Task: estimate the optB88-vdW//r2SCAN+rVV10 result for the reaction Mo(cht)(CO)3 → C10H7MoO3* + H* (by C-H scission; Mo(cht)(CO)3 = tricarbonyl(cycloheptatriene)molybdenum) at a full inhibitor layer of aniline (bound by aniline → C6H6N* + ½ H2; 2.7 per nm²) on clean W(110) (slab cell with a surface area of 1.48 nm²) (remark: not checked against measurements).
Answer: energy of the adsorbed products relative to the separated reactants 0.07 eV

Q: What does transition-state theory on optB88-vdW//r2SCAN+rVV10 give for the reaction Mo(PhEt)2 → Mo(PhEt)* + PhEt (Mo(PhEt)2 = bis(ethylbenzene)molybdenum) on amorphous SiO₂ with a methylated surface, used as a model of SiOCH, having 2.8 Si-CH₃ and 1.4 OH per square nanometer (1.45 nm² supercell, gas pressure 10 Pa) (remark: r2SCAN+rVV10 missed its lab check on sticking probabilities; a higher saddle may lie on the way; a lower path may exist; an approximate top, which may be no true saddle; one patch of a glass that a learned potential made; the saddle covers only part of the step; the saddle may be that of another motion; the slab may have a lower form)?
A: The log10 of the net rate per site in s⁻¹ at 150 °C, for this reaction in the absence of competing ones is -19.5, the log10 of the net rate per site in s⁻¹ at 250 °C, for this reaction in the absence of competing ones is -15.0, the log10 of the net rate per site in s⁻¹ at 350 °C, for this reaction in the absence of competing ones is -12.0 and the log10 of the net rate per site in s⁻¹ at 450 °C, for this reaction in the absence of competing ones is -10.0.

Q: What does transition-state theory on rev-vdW-DF2//r2SCAN+rVV10 give for the reaction NiCp2 → NiC10H10* (in which the surface's Si-Si bond parts; NiCp2 = bis(cyclopentadienyl)nickel) on H-capped silicon (100)-(2×1) surface, one H on each atom of the dimers (1.18 nm² supercell, gas pressure 10 Pa) (remark: this method missed its lab check on sticking probabilities; a spin crossing wasn't calculated; its electronic state is in doubt; with estimated vibrations)?
A: The log10 of the net rate per site in s⁻¹ at 150 °C, for this reaction in the absence of competing ones is -13.2, the log10 of the net rate per site in s⁻¹ at 250 °C, for this reaction in the absence of competing ones is -10.8, the log10 of the net rate per site in s⁻¹ at 350 °C, for this reaction in the absence of competing ones is -9.1 and the log10 of the net rate per site in s⁻¹ at 450 °C, for this reaction in the absence of competing ones is -7.9.

Task: estimate the r2SCAN+rVV10 result for MoCl5 adsorbed on a full inhibitor layer of butanethiol (bound by BuSH → C4H9S* + ½ H2; 5.9 per nm²), less one molecule per cell, on clean Cu(100) (slab cell with a surface area of 1.01 nm²) (remark: not checked against measurements; it binds more strongly between the inhibitors; the adsorbed precursor is ionized, so this holds only at about one per cell; the reference layer relaxed to a lower form).
Answer: molecular ΔE_ads (negative for binding) -1.96 eV

Task: estimate the rev-vdW-DF2//r2SCAN+rVV10 result for bis(ethylcyclopentadienyl)ruthenium adsorbed on a full inhibitor layer of butanethiol (bound by BuSH → C4H9S* + ½ H2; 5.7 per nm²), less one molecule per cell, on Ru(0001) with O adatoms occupying 25% of the hcp hollow sites in a (2×2) array (slab cell with a surface area of 1.76 nm²) (remark: not checked against measurements; the reference layer relaxed to a lower form).
Answer: molecular ΔE_ads (negative for binding) -0.55 eV

Task: estimate the transition-state theory on rev-vdW-DF2//r2SCAN+rVV10 result for the reaction Hf(NMe2)4 → HfC8H24N4(H)* (in which the surface's O-H bond parts, with what it took from the surface in brackets; Hf(NMe2)4 = tetrakis(dimethylamido)hafnium) at a full inhibitor layer of 1-octanethiol (bound by OctSH + OH* → C8H17S* + H2O; 4.2 per nm²) on amorphous HfO₂ film surface with an areal OH density of 6.7/nm² (1.19 nm² supercell, gas pressure 10 Pa) (remark: not checked against measurements; from a constrained structure, not a true saddle; one patch of a glass that a learned potential made; with estimated vibrations).
Answer: log10(k/s⁻¹) from the adsorbed state at 250 °C -29.9

Q: What does optB88-vdW//r2SCAN+rVV10 give for the reaction CCTBA → Co2(CO)5(C6H10)* + CO* (CCTBA = dicobalt hexacarbonyl tert-butylacetylene) at a full inhibitor layer of butanethiol (bound by BuSH → C4H9S* + ½ H2; 5.6 per nm²), less one molecule per cell, on bare TiN(100) slab (slab cell with a surface area of 1.78 nm²) (remark: not checked against measurements; from a constrained structure, not a true saddle; its electronic state is in doubt; the reference layer relaxed to a lower form)?
A: The reaction barrier from the adsorbed state is 4.90 eV.

Task: estimate the HSE06-D3(BJ)//r2SCAN+rVV10 result for the reaction Si-H* + Ru(tmm)(CO)3 → Si-Ru(CO)3(tmm·H)* (Ru(tmm)(CO)3 = tricarbonyl(trimethylenemethane)ruthenium) on hydrogen-terminated 4H-SiC(0001) surface with one H bonded to each topmost Si (slab cell with a surface area of 0.98 nm²) (remark: r2SCAN+rVV10 missed its lab check on barriers; on the hexagonally stacked one of this polytype's two terraces).
Answer: reaction barrier from the adsorbed state 1.96 eV and ETS relative to the separated reactants 1.50 eV